Computed values

When CH on the (111) surface of molybdenum is calculated with rev-vdW-DF2, the shortest C–Mo bond length between adsorbate and surface is 2.11 Å and the d(C–H) in the adsorbate is 1.11 Å.